r²SCAN+rVV10 gives CdInPS in R3m, No. 160 a directionally averaged linear thermal expansion coefficient α_L at 1000 K of 5.3 ppm/°C and a directionally averaged linear thermal expansion coefficient α_L at 1300 K of 5.3 ppm/°C.

r2SCAN gives Ni in Fm-3m, No. 225 a directionally averaged linear thermal expansion coefficient α_L at 100 K of 5.7 ppm/°C, a directionally averaged linear thermal expansion coefficient α_L at 200 K of 9.7 ppm/°C, a directionally averaged linear thermal expansion coefficient α_L at 300 K of 10.9 ppm/°C, a directionally averaged linear thermal expansion coefficient α_L at 400 K of 11.4 ppm/°C, a directionally averaged linear thermal expansion coefficient α_L at 500 K of 11.6 ppm/°C and a directionally averaged linear thermal expansion coefficient α_L at 700 K of 11.9 ppm/°C. In experiments on it, the linear thermal expansion coefficient is 13.1 10⁻⁶/K (fcc, 293 to 373 K).

r2SCAN gives CuGe2P3 in Imm2, No. 44 a directionally averaged linear thermal expansion coefficient α_L at 1000 K of 8.4 ppm/°C and a directionally averaged linear thermal expansion coefficient α_L at 1300 K of 8.5 ppm/°C.

r2SCAN predicts that BiCuO3 in Pnma, No. 62 has a directionally averaged linear thermal expansion coefficient α_L at 100 K of 3.0 ppm/°C, a directionally averaged linear thermal expansion coefficient α_L at 200 K of 5.1 ppm/°C, a directionally averaged linear thermal expansion coefficient α_L at 300 K of 6.4 ppm/°C, a directionally averaged linear thermal expansion coefficient α_L at 400 K of 7.2 ppm/°C, a directionally averaged linear thermal expansion coefficient α_L at 500 K of 7.6 ppm/°C and a directionally averaged linear thermal expansion coefficient α_L at 700 K of 8.1 ppm/°C.

r2SCAN predicts that MgAl10O16 in R3m has a directionally averaged linear thermal expansion coefficient α_L at 100 K of 0.8 ppm/°C, a directionally averaged linear thermal expansion coefficient α_L at 200 K of 3.2 ppm/°C, a directionally averaged linear thermal expansion coefficient α_L at 300 K of 5.0 ppm/°C, a directionally averaged linear thermal expansion coefficient α_L at 400 K of 6.1 ppm/°C, a directionally averaged linear thermal expansion coefficient α_L at 500 K of 6.7 ppm/°C and a directionally averaged linear thermal expansion coefficient α_L at 700 K of 7.4 ppm/°C.

r2SCAN predicts that 2H-CuAlO2 has a directionally averaged linear thermal expansion coefficient α_L at 100 K of 1.8 ppm/°C, a directionally averaged linear thermal expansion coefficient α_L at 200 K of 4.5 ppm/°C, a directionally averaged linear thermal expansion coefficient α_L at 300 K of 6.3 ppm/°C, a directionally averaged linear thermal expansion coefficient α_L at 400 K of 7.4 ppm/°C, a directionally averaged linear thermal expansion coefficient α_L at 500 K of 8.0 ppm/°C and a directionally averaged linear thermal expansion coefficient α_L at 700 K of 8.6 ppm/°C. As measured, CuAlO2 (delafossite, R-3m) has a linear thermal expansion coefficient of 4.1 10⁻⁶/K (along c).

r2SCAN predicts that hexagonal SrAl2O4 in P6_3, No. 173 has a directionally averaged linear thermal expansion coefficient α_L at 100 K of 2.4 ppm/°C, a directionally averaged linear thermal expansion coefficient α_L at 200 K of 4.3 ppm/°C, a directionally averaged linear thermal expansion coefficient α_L at 300 K of 5.5 ppm/°C, a directionally averaged linear thermal expansion coefficient α_L at 400 K of 6.2 ppm/°C, a directionally averaged linear thermal expansion coefficient α_L at 500 K of 6.7 ppm/°C and a directionally averaged linear thermal expansion coefficient α_L at 700 K of 7.1 ppm/°C.